DFT-r2SCAN predicts that dissolved Mn in ZrB2 (space group P6/mmm) (rich limits set by the pure elements or spontaneous vacancies, ignoring other compounds) (remark: this method missed its lab check; may not be converged with the cell's size; this route is in doubt) has an equilibrium activation energy of diffusion by Zr vacancies, from its most stable site (Zr-rich) of 10.30 eV and an equilibrium activation energy of diffusion by Zr vacancies, from its most stable site (B-rich) of 7.10 eV.